With HSE06 on r2SCAN geometries, we obtain for the intrinsic I_2 fault on the (0001) plane in AlN in P63mc (under 2% tensile biaxial strain in the plane, repeated every 49 Å) (remark: not checked against measurements) a calculated band gap narrowing of 0.352 eV, a valence band edge relative to the perfect crystal's of 0.075 eV, a conduction band edge relative to the perfect crystal's of -0.278 eV and a calculated band gap without the fault of 5.167 eV.
Calculations on an O atom (bonded to 3 Ga; 3.87 Å from the defect) at an O vacancy (charge 0; the missing O was bonded to 2 In and 1 Ga; nearest metals In at 1.7 Å, In at 1.8 Å, Ga at 2.2 Å, Ga at 2.9 Å and In at 3.4 Å) in InGaZnO4 (amorphous, low density, 5.24 g/cm³) with r2SCAN meta-GGA (remark: not checked against measurements; a learned potential made the glass; with the core hole its sign may differ) yield an initial-state O 1s binding-energy shift (relative to its element's mean in the defect-free film) of 0.11 eV and an initial-state O 1s binding-energy shift (relative to the same atom without the defect) of -0.53 eV.